Crystal	Space group	Case	Functional	Remark	Result	experiment
Cs1 Cu1 Nd2 Se4	Cmcm, #63	-	r²SCAN	-	formation energy -1.76 eV per atom	-
Ni1 O3 Zr1	R-3, #148	-	r2SCAN+U	-	volume 11.4 Å³ per atom	-
Ca1 Cu6 O8	Fm-3m, #225	S_i	r²SCAN	for that concentration alone, with the framework broken	binding energy of one added S atom 0.48 eV	-
ordered Mg0.5Hg0.25Zn0.25Se	I-42m, #121	-	HSE06	-	formation energy -1.00 eV per atom	-
As1 P1 Sr2 Zn1	Pmmn, #59	-	r2SCAN+rVV10	-	binding energy of a hydrogen-like acceptor 23.9 meV; orbital radius of a hydrogen-like acceptor 15.8 Å; binding energy of a hydrogen-like donor 18.9 meV; orbital radius of a hydrogen-like donor 20.3 Å; static permittivity that screens a point charge 17.8	-
Hf4 Mg1 O32 Sr23	Cmmm, #65	-	r²SCAN	-	bulk modulus 94 GPa	-
BaSm5Al3Si9ON20	P1	-	r²SCAN	-	formation energy -1.60 eV per atom	-
NiGeTeO6	P312	(0001) surface	r²SCAN	may be polar	surface energy 1.83 J/m²	-
Au5 Nd4 Zn3	Pm, #6	-	r²SCAN	-	volume 22.0 Å³ per atom	-
Ca2 Ga2 S5	P-3m1, #164	-	HSE06	-	calculated least direct gap 1.76 eV	-
Lu2IrGa8	P4/mmm	(101) surface	r²SCAN	-	surface energy 1.18 J/m²	-
Mg3IrO6	R3	(01-15) surface	r²SCAN	may be polar	surface energy 1.53 J/m²	-
B4 Mn1 Mo3	Pmm2, #25	-	r²SCAN	-	shear modulus 202 GPa; Young's modulus 491 GPa	-
Li2 Mn1 O4 Zr1	I-4m2, #119	-	r2SCAN+U	-	density 4.45 g/cm³; energy above competing phases 19 meV/atom	-
AlB2-type TiB2	P6/mmm	(11-22) surface	r²SCAN	-	work function 4.33 eV	TiB2 (P6/mmm): work function = 3.95 eV (Richardson constant A = 35 A/cm2/K2, thermionic emission)
beta-BiFeO3	Pnma	-	r²SCAN	-	density 8.70 g/cm³; energy above competing phases 31 meV/atom; cohesive energy 4.55 eV/atom	BiFeO3 (rhombohedral R3c): density = 8.33 g/cm³ (powder, X-ray density, XRD Rietveld)
Hf2 Mg1 N3	Pnma, #62	-	r2SCAN+rVV10	-	bulk modulus 247 GPa	-
Ga5 O12 Sc3	Ia-3d, #230	-	a search for hops corrected in HSE06 (with a learned potential, which alone relaxed some or all structures)	-	migration barrier for interstitial H in all three directions, by HSE06 0.625 eV	-
Bi3 Lu1 O6	Ia-3, #206	-	r²SCAN	-	shear modulus 11 GPa; Young's modulus 31 GPa	-
Sb2 Si2 Zr5	Cmce, #64	(100) face	r²SCAN	-	work function 4.63 eV	-
In4 Sb2 Si1 Te1	I-42m, #121	-	HSE06	-	calculated least direct gap 0.69 eV; calculated band gap with spin-orbit coupling 0.47 eV	-
CaLa2Te4	I-42d	-	HSE06	-	calculated least direct gap 1.85 eV; calculated band gap with spin-orbit coupling 1.54 eV	-
ordered ZnSiAs0.5P1.5	C2, #5	-	the study of doping limits (r2SCAN, against HSE06's band edges)	-	n-type doping limit below the conduction-band bottom 0.13 eV; p-type doping limit above the valence-band top -0.09 eV; lower doping limit -0.09 eV	-
Hf5 Ni1 Sb3	P63/mcm, #193	-	r2SCAN+rVV10	-	density 12.31 g/cm³; energy above competing phases -1 meV/atom; cohesive energy 5.80 eV/atom; states at Fermi level 0.59 per eV per atom	-